r2SCAN+rVV10 predicts that the (001) surface of Sr2MgO2Cl2 in I4/mmm has a valence band maximum below the vacuum level of 5.61 eV.

r2SCAN meta-GGA predicts that InGa2P3 in Cc, No. 9 has a net spin moment of 0.00 μB/atom.

r2SCAN+rVV10 predicts that CsPb14GdS16 in P4/mmm, No. 123 has a density ρ of 7.19 g/cm^3, an energy relative to competing phases of 42 meV atom⁻¹ and a cohesive energy Ec of 3.85 eV/atom.

r2SCAN meta-GGA gives Ba3Mo2O7 in I4/mmm, No. 139 a net spin moment of 0.00 μB/atom.

r2SCAN+rVV10 predicts that Li2SiTeO6 in R3, No. 146 has a net spin moment of 0.00 μB/atom.

r2SCAN+rVV10 predicts that GdFeSc30Te16Se32 in Fmm2, No. 42 (remark: the magnetic order is undecided) has a maximum local magnetic moment of 7.00 μ_B, a net magnetization of 0.07 T and an energetic preference for ferromagnetism over the lowest-lying alternative ordering of 0.0 meV per magnetic atom.

r2SCAN+rVV10 predicts that Cs2CuSc3Se6 in P321, No. 150 has a net spin moment of 0.00 μB/atom.

r2SCAN meta-GGA predicts that Ta2Os in I4/mmm, No. 139 has a B0 of 274 GPa.